{"compound": "gaseous V(S2CNEt2)2O", "system": "from the crystal with space group P21/c, 4 formula units per primitive cell", "method": "rev-vdW-DF2", "dipole moment [D]": 6.35, "mean V-O bond length [Å]": 1.595, "mean V-S bond length [Å]": 2.416}
{"compound": "gaseous Ta(PH2)F4", "method": "ωB97X-D3(BJ)", "dipole moment [D]": 0.95}
{"compound": "gaseous MoH(N(CH3)2)(EtCp)2", "method": "ωB97X-D3(BJ)", "dipole moment [D]": 1.72}
{"compound": "gaseous P(SMe)3", "system": "name: tris(methanethiolato)phosphine", "method": "ωB97M-V without VV10//ωB97X-D3(BJ)", "dipole moment [D]": 0.71}
{"compound": "gaseous Ta(CH3S)(CH3)2Cl2", "method": "ωB97X-D3(BJ)", "dipole moment [D]": 1.49}
{"compound": "gaseous Cr(C2H4)(CO)4", "system": "name: tetracarbonyl(ethylene)chromium", "method": "ωB97M-V without VV10//ωB97X-D3(BJ)", "dipole moment [D]": 3.28}